r²SCAN+rVV10 shifted to the HSE06 gap run on Ca2Br3Cl (C2/m) finished: n(589 nm) at 13° from c = 1.75, refractive index at 589 nm for light polarized along b = 1.78, 589 nm refractive index along an indicatrix axis inclined at 47° to a = 1.78